Simulation summary

| crystal | symmetry | system | method | remark | defect formation enthalpy ΔH$_f$ [eV] |
|---|---|---|---|---|---|
| Cu4SnP10 | R3m | neutral P vacancy (site 4 of 4), 30-atom cell, from the pure elements | r²SCAN | - | 2.22 |
| Sn$_2$Si$_3$C$_4$Ge | #156 | neutral silicon vacancy (next to 4 C), 40 atoms per supercell, pure elements as reference | LDA | doubtful: it includes the strain energy of another functional's geometry | 4.50 |